Calculated properties

At the r²SCAN level, F7In2Na in Cmmm, no. 65 shows an a-axis electron effective mass of 0.46 m0, an electron effective mass along c of 0.50 m0 and an effective electron mass in the b direction of 0.51 m0.

According to HSE06, BaMnSi2S6 in C2/c has a computed E_g of 3.14 eV.

At the r2SCAN+rVV10 level, Cu2SeSnTe3Zn in Cm, no. 8 shows a real dielectric function ε_1(633 nm) of 9.0 and an imaginary part of the dielectric function at 633 nm of 4.1.

At the r2SCAN+rVV10 level, IPbSeTl in R3m, no. 160 shows a hole effective mass in the ab plane of 0.34 m0 and a hole effective mass along c of 0.43 m0.